Relaxed structures from a DFT study of the Nb vacancy at the 1/2⟨111⟩ screw dislocation in Nb (Im-3m)

They can include metastable forms and reference structures, such as a clean host or a free molecule. Learned potentials proposed many of the starting structures, and made any amorphous part.

The defect in the dipole's cell (Nb404), relaxed in PBEsol with the first 222 atoms held:
404
Lattice="20.0833 -20.8592 1.4861 20.0833 20.8592 -1.4861 0 0 8.5031" pbc="T T T"
Nb 20.99 17.399 -1.175
Nb 11.526 10.426 -0.655
Nb 15.645 8.146 -0.403
Nb 23.69 12.772 -0.394
Nb 19.699 5.807 -0.261
Nb 19.711 10.424 -0.332
Nb 19.703 15.042 -0.294
Nb 15.62 3.591 -0.241
Nb 6.013 5.881 -0.106
Nb 15.473 -1.025 0.122
Nb 10.142 3.651 0.221
Nb 10.147 8.156 0.206
Nb 4.822 -1.022 0.353
Nb 26.31 12.783 0.428
Nb 14.277 5.873 0.534
Nb 14.278 10.423 0.451
Nb 11.457 -8.085 0.644
Nb 11.462 -3.385 0.558
Nb 18.362 8.129 0.621
Nb 22.372 10.425 0.586
Nb 18.365 12.718 0.604
Nb 22.359 15.099 0.624
Nb 8.775 1.329 0.714
Nb 4.669 3.598 0.686
Nb 18.316 3.533 0.764
Nb 7.535 -5.726 0.917
Nb 14.212 1.311 0.86
Nb 18.139 -1.093 1.017
Nb 8.76 5.883 1.038
Nb 18.024 -5.757 1.225
Nb 3.562 -3.392 1.203
Nb 7.447 -1.036 1.178
Nb 22.016 -12.722 1.275
Nb 18.009 -10.43 1.293
Nb 22.019 -8.134 1.258
Nb 14.088 -3.372 1.294
Nb 12.903 8.155 1.34
Nb 26.103 -10.428 1.428
Nb 14.072 -8.076 1.438
Nb 3.401 1.272 1.47
Nb 12.898 3.611 1.486
Nb 17.011 10.423 1.508
Nb 24.991 15.132 1.475
Nb 17.003 5.857 1.586
Nb 21.045 8.102 1.573
Nb 21.047 12.747 1.558
Nb 10.148 -5.739 1.67
Nb 10.145 -1.034 1.655
Nb 20.99 17.399 1.659
Nb 16.892 1.268 1.823
Nb 7.389 3.617 1.793
Nb 6.207 -3.37 2.03
Nb 20.682 -5.812 2.14
Nb 16.736 -3.391 2.119
Nb 12.847 -1.041 2.131
Nb 20.678 -15.047 2.173
Nb 20.67 -10.429 2.211
Nb 11.53 5.879 2.225
Nb 11.526 10.426 2.18
Nb 24.733 -12.705 2.3
Nb 16.692 -8.084 2.259
Nb 2.158 -1.094 2.29
Nb 12.761 -5.727 2.421
Nb 6.077 1.315 2.434
Nb 15.645 8.146 2.431
Nb 23.69 12.772 2.44
Nb 28.855 -10.43 2.534
Nb 19.711 10.424 2.502
Nb 19.703 15.042 2.541
Nb 11.511 1.324 2.578
Nb 15.62 3.591 2.593
Nb 19.699 5.807 2.573
Nb 8.84 -8.084 2.707
Nb 6.013 5.881 2.729
Nb 8.831 -3.384 2.768
Nb 19.394 -3.457 3.008
Nb 15.473 -1.025 2.956
Nb 10.147 8.156 3.04
Nb 19.336 -8.107 3.14
Nb 10.142 3.651 3.055
Nb 23.371 -14.994 3.162
Nb 19.334 -12.752 3.156
Nb 23.37 -10.428 3.205
Nb 15.388 -5.726 3.211
Nb 4.822 -1.022 3.187
Nb 14.278 10.423 3.285
Nb 26.31 12.783 3.262
Nb 27.473 -12.699 3.39
Nb 11.462 -3.385 3.392
Nb 14.277 5.873 3.369
Nb 22.372 10.425 3.42
Nb 18.365 12.718 3.439
Nb 11.457 -8.085 3.478
Nb 8.775 1.329 3.548
Nb 4.669 3.598 3.52
Nb 18.362 8.129 3.456
Nb 22.359 15.099 3.459
Nb 18.316 3.533 3.599
Nb 14.212 1.311 3.694
Nb 7.535 -5.726 3.752
Nb 18.139 -1.093 3.851
Nb 8.76 5.883 3.872
Nb 22.059 -17.322 4
Nb 3.562 -3.392 4.038
Nb 7.447 -1.036 4.012
Nb 22.016 -12.722 4.109
Nb 18.009 -10.43 4.128
Nb 22.019 -8.134 4.092
Nb 18.024 -5.757 4.059
Nb 14.088 -3.372 4.128
Nb 12.903 8.155 4.175
Nb 26.103 -10.428 4.262
Nb 14.072 -8.076 4.272
Nb 3.401 1.272 4.305
Nb 12.898 3.611 4.321
Nb 17.011 10.423 4.342
Nb 24.991 15.132 4.309
Nb 17.003 5.857 4.421
Nb 21.044 8.102 4.407
Nb 21.047 12.747 4.392
Nb 10.148 -5.739 4.504
Nb 10.145 -1.034 4.489
Nb 20.99 17.399 4.494
Nb 7.389 3.617 4.627
Nb 16.892 1.268 4.657
Nb 6.207 -3.37 4.864
Nb 20.678 -15.047 5.007
Nb 20.67 -10.429 5.046
Nb 20.682 -5.812 4.975
Nb 16.736 -3.391 4.953
Nb 12.847 -1.041 4.966
Nb 11.526 10.426 5.014
Nb 24.733 -12.705 5.135
Nb 16.692 -8.084 5.093
Nb 2.158 -1.094 5.124
Nb 11.53 5.879 5.059
Nb 12.761 -5.727 5.255
Nb 6.077 1.315 5.268
Nb 15.645 8.146 5.265
Nb 19.711 10.424 5.336
Nb 23.69 12.772 5.275
Nb 28.855 -10.43 5.368
Nb 11.511 1.324 5.412
Nb 15.62 3.591 5.428
Nb 19.699 5.807 5.407
Nb 19.703 15.042 5.375
Nb 8.84 -8.084 5.541
Nb 8.831 -3.384 5.602
Nb 6.013 5.881 5.563
Nb 19.394 -3.457 5.843
Nb 15.473 -1.025 5.79
Nb 10.142 3.651 5.89
Nb 10.147 8.156 5.874
Nb 23.371 -14.994 5.996
Nb 19.334 -12.752 5.99
Nb 23.37 -10.427 6.039
Nb 19.336 -8.107 5.975
Nb 15.388 -5.726 6.045
Nb 4.822 -1.022 6.022
Nb 14.278 10.423 6.12
Nb 26.31 12.783 6.096
Nb 27.473 -12.699 6.225
Nb 11.462 -3.385 6.226
Nb 14.277 5.873 6.203
Nb 11.457 -8.085 6.313
Nb 18.362 8.129 6.29
Nb 22.372 10.425 6.254
Nb 18.365 12.718 6.273
Nb 22.359 15.099 6.293
Nb 8.775 1.329 6.382
Nb 18.316 3.533 6.433
Nb 4.669 3.598 6.355
Nb 14.212 1.311 6.529
Nb 7.535 -5.726 6.586
Nb 18.139 -1.093 6.686
Nb 8.76 5.883 6.706
Nb 22.059 -17.322 6.834
Nb 7.447 -1.036 6.847
Nb 22.016 -12.722 6.943
Nb 22.019 -8.134 6.926
Nb 18.024 -5.757 6.894
Nb 3.562 -3.392 6.872
Nb 18.009 -10.43 6.962
Nb 14.088 -3.372 6.962
Nb 12.903 8.155 7.009
Nb 26.103 -10.428 7.097
Nb 14.072 -8.075 7.106
Nb 3.401 1.272 7.139
Nb 24.991 15.132 7.143
Nb 12.898 3.611 7.155
Nb 21.045 8.102 7.242
Nb 17.011 10.423 7.177
Nb 21.047 12.747 7.226
Nb 10.148 -5.739 7.339
Nb 10.145 -1.034 7.324
Nb 17.003 5.857 7.255
Nb 16.892 1.268 7.491
Nb 7.389 3.617 7.461
Nb 6.207 -3.37 7.699
Nb 20.678 -15.047 7.841
Nb 20.682 -5.812 7.809
Nb 16.736 -3.391 7.787
Nb 12.847 -1.041 7.8
Nb 20.67 -10.429 7.88
Nb 16.692 -8.084 7.927
Nb 11.53 5.879 7.894
Nb 24.733 -12.705 7.969
Nb 2.158 -1.094 7.958
Nb 12.761 -5.727 8.089
Nb 6.077 1.315 8.103
Nb 28.855 -10.43 8.202
Nb 11.511 1.324 8.247
Nb 8.84 -8.084 8.375
Nb 8.831 -3.384 8.437
Nb 19.394 -3.457 8.677
Nb 23.371 -14.994 8.831
Nb 19.334 -12.752 8.824
Nb 19.336 -8.107 8.809
Nb 23.37 -10.427 8.874
Nb 15.388 -5.726 8.88
Nb 27.473 -12.699 9.059
Nb 22.059 -17.322 9.669
Nb 27.62 10.424 -0.591
Nb 23.693 8.07 -0.372
Nb 15.647 12.706 -0.428
Nb 34.142 3.322 -0.2
Nb 23.664 3.372 -0.209
Nb 27.724 1.026 -0.056
Nb 19.571 1.177 -0.062
Nb 19.57 19.679 -0.137
Nb 30.234 5.726 0.206
Nb 27.502 -3.583 0.417
Nb 36.965 -1.27 0.38
Nb 26.315 8.063 0.446
Nb 32.743 1.017 0.502
Nb 26.323 3.326 0.633
Nb 36.8 3.371 0.644
Nb 22.364 5.744 0.664
Nb 18.313 17.327 0.698
Nb 31.614 -5.87 0.831
Nb 22.254 1.084 0.883
Nb 32.834 5.7 0.925
Nb 22.075 -3.535 1.129
Nb 26.2 -1.3 1.078
Nb 31.549 -1.27 1.101
Nb 18.016 -15.112 1.244
Nb 35.693 -3.582 1.165
Nb 28.926 8.075 1.236
Nb 28.958 3.33 1.325
Nb 12.905 12.701 1.314
Nb 14.067 -12.797 1.445
Nb 26.109 -5.873 1.36
Nb 25.002 10.422 1.44
Nb 35.529 1.02 1.461
Nb 25.003 5.708 1.522
Nb 17.004 15 1.538
Nb 10.15 -10.436 1.682
Nb 30.234 -8.152 1.672
Nb 30.257 -3.611 1.657
Nb 20.994 3.449 1.713
Nb 24.918 1.016 1.799
Nb 31.546 3.395 1.947
Nb 20.809 -19.681 2.004
Nb 34.36 -5.873 1.962
Nb 20.816 -1.184 1.954
Nb 31.539 8.064 2.005
Nb 24.774 -3.587 2.148
Nb 28.845 -1.371 2.236
Nb 34.245 -1.276 2.189
Nb 27.616 10.425 2.244
Nb 16.688 -12.788 2.265
Nb 24.74 -8.145 2.289
Nb 27.613 5.716 2.311
Nb 38.216 1.086 2.404
Nb 15.646 12.706 2.405
Nb 12.763 -10.436 2.469
Nb 28.854 -5.877 2.499
Nb 23.691 8.075 2.461
Nb 34.156 3.339 2.628
Nb 23.656 3.374 2.621
Nb 27.502 1.006 2.743
Nb 19.575 19.675 2.695
Nb 19.574 1.176 2.773
Nb 32.988 -3.605 2.89
Nb 23.497 -1.264 2.924
Nb 30.192 1.036 2.874
Nb 19.388 -17.409 3.045
Nb 30.213 5.711 3.036
Nb 23.381 -5.857 3.137
Nb 15.374 -15.159 3.212
Nb 36.966 -1.263 3.202
Nb 15.378 -10.439 3.273
Nb 27.484 -3.612 3.271
Nb 26.31 8.063 3.287
Nb 27.482 -8.156 3.38
Nb 32.865 1.017 3.379
Nb 26.3 3.364 3.474
Nb 36.812 3.376 3.481
Nb 22.364 5.746 3.498
Nb 18.315 17.324 3.532
Nb 31.617 -5.878 3.667
Nb 22.244 1.085 3.724
Nb 32.844 5.715 3.78
Nb 26.169 -1.317 3.935
Nb 31.576 -1.299 3.932
Nb 35.706 -3.586 3.992
Nb 22.073 -3.531 3.965
Nb 18.015 -15.115 4.075
Nb 28.927 8.071 4.069
Nb 26.111 -5.868 4.195
Nb 28.938 3.347 4.159
Nb 12.904 12.698 4.15
Nb 14.07 -12.796 4.275
Nb 35.55 1.016 4.291
Nb 25.002 10.423 4.275
Nb 24.999 5.707 4.359
Nb 17.007 14.994 4.376
Nb 10.148 -10.439 4.517
Nb 30.234 -8.158 4.507
Nb 30.24 -3.629 4.493
Nb 20.987 3.45 4.548
Nb 24.919 1.019 4.66
Nb 20.809 -19.681 4.836
Nb 34.363 -5.877 4.802
Nb 20.808 -1.184 4.789
Nb 31.533 3.346 4.77
Nb 31.54 8.069 4.839
Nb 24.768 -3.578 4.99
Nb 28.905 -1.295 5.044
Nb 34.306 -1.323 5.033
Nb 16.69 -12.784 5.097
Nb 24.739 -8.145 5.125
Nb 27.624 5.717 5.14
Nb 27.618 10.422 5.08
Nb 38.223 1.086 5.231
Nb 15.645 12.705 5.241
Nb 12.764 -10.437 5.302
Nb 28.856 -5.874 5.333
Nb 23.69 8.073 5.298
Nb 23.653 3.375 5.459
Nb 34.167 3.361 5.461
Nb 19.568 19.674 5.53
Nb 27.602 1.023 5.574
Nb 19.57 1.177 5.609
Nb 32.994 -3.62 5.712
Nb 23.504 -1.259 5.766
Nb 19.392 -17.406 5.88
Nb 30.254 5.711 5.881
Nb 15.384 -15.152 6.049
Nb 23.386 -5.851 5.975
Nb 36.974 -1.267 6.044
Nb 15.379 -10.435 6.106
Nb 27.489 -3.598 6.093
Nb 30.287 1.037 6.051
Nb 26.311 8.064 6.119
Nb 27.481 -8.153 6.216
Nb 32.97 1 6.207
Nb 26.311 3.344 6.307
Nb 36.808 3.374 6.318
Nb 22.365 5.742 6.335
Nb 18.314 17.32 6.368
Nb 31.619 -5.881 6.5
Nb 22.25 1.085 6.55
Nb 32.853 5.714 6.609
Nb 31.634 -1.371 6.74
Nb 35.702 -3.595 6.834
Nb 22.075 -3.528 6.799
Nb 26.233 -1.272 6.78
Nb 18.015 -15.111 6.913
Nb 28.927 8.066 6.904
Nb 26.113 -5.865 7.036
Nb 28.922 3.397 6.983
Nb 12.906 12.701 6.984
Nb 14.072 -12.797 7.107
Nb 25.004 10.419 7.109
Nb 35.55 1.014 7.155
Nb 25.008 5.701 7.196
Nb 17.006 14.996 7.208
Nb 10.152 -10.44 7.35
Nb 30.234 -8.151 7.343
Nb 30.222 -3.61 7.327
Nb 20.992 3.448 7.383
Nb 24.94 1.022 7.49
Nb 34.364 -5.881 7.639
Nb 20.814 -1.18 7.622
Nb 31.509 3.325 7.607
Nb 20.805 -19.682 7.672
Nb 31.542 8.074 7.672
Nb 24.782 -3.574 7.817
Nb 16.69 -12.782 7.935
Nb 28.934 -1.259 7.874
Nb 34.276 -1.306 7.889
Nb 24.739 -8.145 7.958
Nb 27.632 5.703 7.995
Nb 12.766 -10.435 8.137
Nb 38.212 1.084 8.072
Nb 28.859 -5.865 8.168
Nb 32.976 -3.591 8.565
Nb 23.506 -1.266 8.588
Nb 19.386 -17.407 8.714
Nb 23.383 -5.856 8.808
Nb 15.379 -15.152 8.886
Nb 15.38 -10.435 8.941
Nb 27.48 -8.153 9.049

The defect in the dipole's cell (Nb404), relaxed in PBEsol with the first 222 atoms held:
404
Lattice="20.0833 -20.8592 1.4861 20.0833 20.8592 -1.4861 0 0 8.5031" pbc="T T T"
Nb 20.99 17.399 -1.175
Nb 11.526 10.426 -0.655
Nb 15.645 8.146 -0.403
Nb 15.648 12.7 -0.422
Nb 23.69 12.772 -0.394
Nb 19.711 10.424 -0.332
Nb 19.703 15.042 -0.294
Nb 15.62 3.591 -0.241
Nb 6.013 5.881 -0.106
Nb 19.572 19.676 -0.13
Nb 15.473 -1.025 0.122
Nb 10.142 3.651 0.221
Nb 10.147 8.156 0.206
Nb 4.822 -1.022 0.353
Nb 26.31 12.783 0.428
Nb 14.277 5.873 0.534
Nb 14.278 10.423 0.451
Nb 11.457 -8.085 0.644
Nb 11.462 -3.385 0.558
Nb 18.362 8.129 0.621
Nb 18.365 12.718 0.604
Nb 22.359 15.099 0.624
Nb 8.775 1.329 0.714
Nb 4.669 3.598 0.686
Nb 18.322 17.317 0.713
Nb 7.535 -5.726 0.917
Nb 14.212 1.311 0.86
Nb 8.76 5.883 1.038
Nb 18.024 -5.757 1.225
Nb 3.562 -3.392 1.203
Nb 7.447 -1.036 1.178
Nb 18.022 -15.104 1.255
Nb 22.016 -12.722 1.275
Nb 18.009 -10.43 1.293
Nb 14.088 -3.372 1.294
Nb 12.903 8.155 1.34
Nb 26.103 -10.428 1.428
Nb 14.072 -8.076 1.438
Nb 3.401 1.272 1.47
Nb 12.898 3.611 1.486
Nb 17.011 10.423 1.508
Nb 24.991 15.132 1.475
Nb 17.003 5.857 1.586
Nb 21.047 12.747 1.558
Nb 17.01 14.989 1.551
Nb 10.148 -5.739 1.67
Nb 10.145 -1.034 1.655
Nb 20.99 17.399 1.659
Nb 7.389 3.617 1.793
Nb 20.809 -19.681 2.008
Nb 6.207 -3.37 2.03
Nb 16.736 -3.391 2.119
Nb 12.847 -1.041 2.131
Nb 20.678 -15.047 2.173
Nb 20.67 -10.429 2.211
Nb 11.53 5.879 2.225
Nb 11.526 10.426 2.18
Nb 16.691 -12.777 2.273
Nb 24.733 -12.705 2.3
Nb 16.692 -8.084 2.259
Nb 2.158 -1.094 2.29
Nb 12.761 -5.727 2.421
Nb 6.077 1.315 2.434
Nb 15.645 8.146 2.431
Nb 15.648 12.7 2.413
Nb 23.69 12.772 2.44
Nb 28.855 -10.43 2.534
Nb 19.711 10.424 2.502
Nb 19.703 15.042 2.541
Nb 11.511 1.324 2.578
Nb 15.62 3.591 2.593
Nb 8.84 -8.084 2.707
Nb 6.013 5.881 2.729
Nb 19.572 19.676 2.705
Nb 8.831 -3.384 2.768
Nb 15.473 -1.025 2.956
Nb 10.147 8.156 3.04
Nb 19.392 -17.403 3.054
Nb 19.336 -8.107 3.14
Nb 10.142 3.651 3.055
Nb 23.371 -14.994 3.162
Nb 19.334 -12.752 3.156
Nb 23.37 -10.428 3.205
Nb 15.388 -5.726 3.211
Nb 4.822 -1.022 3.187
Nb 15.38 -10.431 3.275
Nb 14.278 10.423 3.285
Nb 26.31 12.783 3.262
Nb 27.473 -12.699 3.39
Nb 11.462 -3.385 3.392
Nb 14.277 5.873 3.369
Nb 18.365 12.718 3.439
Nb 11.457 -8.085 3.478
Nb 8.775 1.329 3.548
Nb 4.669 3.598 3.52
Nb 18.362 8.129 3.456
Nb 22.359 15.099 3.459
Nb 18.322 17.317 3.547
Nb 14.212 1.311 3.694
Nb 7.535 -5.726 3.752
Nb 8.76 5.883 3.872
Nb 22.059 -17.322 4
Nb 3.562 -3.392 4.038
Nb 7.447 -1.036 4.012
Nb 18.022 -15.104 4.089
Nb 22.016 -12.722 4.109
Nb 18.009 -10.43 4.128
Nb 18.024 -5.757 4.059
Nb 14.088 -3.372 4.128
Nb 12.903 8.155 4.175
Nb 26.103 -10.428 4.262
Nb 14.072 -8.076 4.272
Nb 3.401 1.272 4.305
Nb 12.898 3.611 4.321
Nb 17.011 10.423 4.342
Nb 24.991 15.132 4.309
Nb 17.003 5.857 4.421
Nb 21.047 12.747 4.392
Nb 17.01 14.989 4.386
Nb 10.148 -5.739 4.504
Nb 10.145 -1.034 4.489
Nb 20.99 17.399 4.494
Nb 7.389 3.617 4.627
Nb 20.809 -19.681 4.843
Nb 6.207 -3.37 4.864
Nb 20.678 -15.047 5.007
Nb 20.67 -10.429 5.046
Nb 16.736 -3.391 4.953
Nb 12.847 -1.041 4.966
Nb 11.526 10.426 5.014
Nb 16.691 -12.777 5.107
Nb 24.733 -12.705 5.135
Nb 16.692 -8.084 5.093
Nb 2.158 -1.094 5.124
Nb 11.53 5.879 5.059
Nb 15.648 12.7 5.247
Nb 12.761 -5.727 5.255
Nb 6.077 1.315 5.268
Nb 15.645 8.146 5.265
Nb 19.711 10.424 5.336
Nb 23.69 12.772 5.275
Nb 28.855 -10.43 5.368
Nb 11.511 1.324 5.412
Nb 15.62 3.591 5.428
Nb 19.703 15.042 5.375
Nb 8.84 -8.084 5.541
Nb 19.572 19.676 5.539
Nb 8.831 -3.384 5.602
Nb 6.013 5.881 5.563
Nb 15.473 -1.025 5.79
Nb 19.392 -17.404 5.888
Nb 10.142 3.651 5.89
Nb 10.147 8.156 5.874
Nb 23.371 -14.994 5.996
Nb 19.334 -12.752 5.99
Nb 23.37 -10.427 6.039
Nb 19.336 -8.107 5.975
Nb 15.388 -5.726 6.045
Nb 4.822 -1.022 6.022
Nb 15.38 -10.431 6.11
Nb 14.278 10.423 6.12
Nb 26.31 12.783 6.096
Nb 27.473 -12.699 6.225
Nb 11.462 -3.385 6.226
Nb 14.277 5.873 6.203
Nb 11.457 -8.085 6.313
Nb 18.362 8.129 6.29
Nb 18.365 12.718 6.273
Nb 22.359 15.099 6.293
Nb 8.775 1.329 6.382
Nb 4.669 3.598 6.355
Nb 18.322 17.317 6.382
Nb 14.212 1.311 6.529
Nb 7.535 -5.726 6.586
Nb 8.76 5.883 6.706
Nb 22.059 -17.322 6.834
Nb 7.447 -1.036 6.847
Nb 18.022 -15.104 6.923
Nb 22.016 -12.722 6.943
Nb 18.024 -5.757 6.894
Nb 3.562 -3.392 6.872
Nb 18.009 -10.43 6.962
Nb 14.088 -3.372 6.962
Nb 12.903 8.155 7.009
Nb 26.103 -10.428 7.097
Nb 14.072 -8.075 7.106
Nb 3.401 1.272 7.139
Nb 24.991 15.132 7.143
Nb 12.898 3.611 7.155
Nb 17.011 10.423 7.177
Nb 21.047 12.747 7.226
Nb 17.01 14.989 7.22
Nb 10.148 -5.739 7.339
Nb 10.145 -1.034 7.324
Nb 17.003 5.857 7.255
Nb 7.389 3.617 7.461
Nb 20.809 -19.681 7.677
Nb 6.207 -3.37 7.699
Nb 20.678 -15.047 7.841
Nb 16.736 -3.391 7.787
Nb 12.847 -1.041 7.8
Nb 16.691 -12.777 7.942
Nb 20.67 -10.429 7.88
Nb 16.692 -8.084 7.927
Nb 11.53 5.879 7.894
Nb 24.733 -12.705 7.969
Nb 2.158 -1.094 7.958
Nb 12.761 -5.727 8.089
Nb 6.077 1.315 8.103
Nb 28.855 -10.43 8.202
Nb 11.511 1.324 8.247
Nb 8.84 -8.084 8.375
Nb 8.831 -3.384 8.437
Nb 19.392 -17.403 8.723
Nb 23.371 -14.994 8.831
Nb 19.334 -12.752 8.824
Nb 19.336 -8.107 8.809
Nb 15.38 -10.431 8.944
Nb 23.37 -10.427 8.874
Nb 15.388 -5.726 8.88
Nb 27.473 -12.699 9.059
Nb 22.059 -17.322 9.669
Nb 27.619 10.423 -0.6
Nb 23.694 8.071 -0.388
Nb 19.706 5.801 -0.262
Nb 23.695 3.356 -0.24
Nb 34.156 3.352 -0.171
Nb 19.58 1.174 -0.061
Nb 30.082 1.049 0.089
Nb 30.218 5.71 0.165
Nb 27.492 -3.577 0.439
Nb 36.972 -1.271 0.407
Nb 26.311 8.063 0.429
Nb 26.361 3.257 0.507
Nb 22.373 5.736 0.649
Nb 22.371 10.423 0.585
Nb 32.883 1.019 0.665
Nb 36.813 3.383 0.669
Nb 18.325 3.532 0.762
Nb 31.616 -5.877 0.853
Nb 22.261 1.084 0.853
Nb 32.832 5.702 0.943
Nb 18.142 -1.096 1.02
Nb 22.071 -3.532 1.134
Nb 26.183 -1.29 1.083
Nb 35.709 -3.597 1.192
Nb 31.574 -1.284 1.156
Nb 28.921 8.059 1.218
Nb 22.023 -8.13 1.264
Nb 28.914 3.369 1.277
Nb 12.905 12.7 1.323
Nb 14.067 -12.798 1.443
Nb 26.108 -5.863 1.365
Nb 24.999 10.423 1.434
Nb 35.541 1.017 1.514
Nb 24.998 5.705 1.484
Nb 21.048 8.098 1.571
Nb 10.147 -10.437 1.675
Nb 30.231 -8.155 1.679
Nb 30.253 -3.65 1.685
Nb 21.008 3.441 1.701
Nb 24.868 1.007 1.829
Nb 16.897 1.268 1.822
Nb 31.522 3.348 1.893
Nb 34.364 -5.88 1.985
Nb 20.82 -1.176 1.959
Nb 31.537 8.066 1.99
Nb 20.687 -5.811 2.15
Nb 24.764 -3.586 2.16
Nb 27.595 5.679 2.249
Nb 27.615 10.419 2.235
Nb 24.74 -8.145 2.291
Nb 28.906 -1.397 2.28
Nb 34.297 -1.317 2.272
Nb 27.526 0.983 2.427
Nb 38.22 1.089 2.42
Nb 12.762 -10.44 2.468
Nb 28.853 -5.877 2.512
Nb 23.689 8.073 2.451
Nb 23.67 3.385 2.594
Nb 19.709 5.801 2.57
Nb 34.167 3.355 2.663
Nb 19.573 1.177 2.773
Nb 32.991 -3.616 2.923
Nb 23.509 -1.272 2.928
Nb 30.218 1.014 2.93
Nb 19.401 -3.455 3.016
Nb 30.222 5.721 3.013
Nb 23.386 -5.849 3.147
Nb 15.384 -15.145 3.226
Nb 36.982 -1.273 3.24
Nb 27.479 -3.61 3.282
Nb 26.306 8.063 3.258
Nb 27.479 -8.153 3.383
Nb 26.312 3.325 3.369
Nb 22.372 10.424 3.418
Nb 32.909 1.016 3.496
Nb 36.82 3.386 3.501
Nb 22.365 5.742 3.483
Nb 18.319 3.532 3.596
Nb 31.62 -5.883 3.693
Nb 22.25 1.085 3.718
Nb 32.839 5.706 3.773
Nb 26.203 -1.268 3.911
Nb 18.139 -1.093 3.853
Nb 35.708 -3.6 4.027
Nb 22.073 -3.521 3.97
Nb 31.623 -1.34 4.007
Nb 22.023 -8.129 4.098
Nb 28.899 3.331 4.103
Nb 28.917 8.068 4.051
Nb 26.113 -5.863 4.203
Nb 12.905 12.699 4.16
Nb 14.069 -12.796 4.276
Nb 35.555 1.016 4.342
Nb 24.998 5.718 4.314
Nb 25.001 10.425 4.269
Nb 21.045 8.098 4.408
Nb 10.147 -10.441 4.508
Nb 30.234 -8.158 4.516
Nb 30.24 -3.627 4.529
Nb 20.998 3.446 4.54
Nb 24.96 1.028 4.647
Nb 16.892 1.269 4.657
Nb 31.543 3.382 4.727
Nb 34.368 -5.89 4.822
Nb 20.818 -1.177 4.796
Nb 31.537 8.067 4.823
Nb 20.689 -5.805 4.985
Nb 24.769 -3.574 4.988
Nb 24.741 -8.142 5.128
Nb 28.877 -1.303 5.093
Nb 34.299 -1.322 5.112
Nb 27.631 5.709 5.092
Nb 27.618 10.42 5.068
Nb 12.763 -10.437 5.301
Nb 28.854 -5.872 5.343
Nb 38.219 1.088 5.258
Nb 23.688 8.077 5.281
Nb 23.66 3.365 5.427
Nb 19.707 5.798 5.408
Nb 34.17 3.358 5.494
Nb 27.58 1.07 5.578
Nb 19.577 1.176 5.603
Nb 30.316 1.032 5.745
Nb 32.987 -3.617 5.764
Nb 19.4 -3.452 5.85
Nb 23.519 -1.224 5.774
Nb 30.23 5.731 5.841
Nb 23.388 -5.847 5.98
Nb 15.385 -15.143 6.063
Nb 27.497 -3.573 6.115
Nb 36.973 -1.276 6.076
Nb 26.305 8.061 6.096
Nb 27.481 -8.149 6.22
Nb 26.289 3.414 6.187
Nb 32.936 1.017 6.34
Nb 36.815 3.387 6.339
Nb 22.374 5.737 6.322
Nb 22.374 10.42 6.253
Nb 18.321 3.53 6.433
Nb 31.614 -5.871 6.521
Nb 22.263 1.09 6.548
Nb 32.838 5.709 6.612
Nb 26.179 -1.297 6.738
Nb 18.14 -1.091 6.688
Nb 22.084 -3.523 6.803
Nb 22.024 -8.126 6.931
Nb 35.707 -3.602 6.864
Nb 31.553 -1.326 6.859
Nb 28.904 3.36 6.931
Nb 28.924 8.074 6.886
Nb 26.113 -5.853 7.034
Nb 12.907 12.697 6.992
Nb 14.069 -12.794 7.113
Nb 25.004 10.424 7.103
Nb 35.548 1.016 7.183
Nb 25.003 5.708 7.178
Nb 21.048 8.094 7.242
Nb 10.15 -10.436 7.343
Nb 30.233 -8.151 7.349
Nb 30.226 -3.608 7.358
Nb 21.008 3.441 7.375
Nb 25.047 1.015 7.51
Nb 16.893 1.268 7.49
Nb 20.82 -1.181 7.625
Nb 31.521 3.355 7.568
Nb 34.361 -5.881 7.654
Nb 31.537 8.07 7.665
Nb 20.686 -5.808 7.818
Nb 24.777 -3.563 7.837
Nb 34.284 -1.317 7.949
Nb 28.782 -1.209 7.937
Nb 27.612 5.708 7.937
Nb 24.742 -8.141 7.96
Nb 12.764 -10.437 8.135
Nb 38.221 1.089 8.091
Nb 28.852 -5.86 8.177
Nb 32.98 -3.604 8.591
Nb 23.503 -1.255 8.587
Nb 19.398 -3.458 8.684
Nb 23.383 -5.852 8.808
Nb 15.386 -15.142 8.899
Nb 27.479 -8.153 9.05
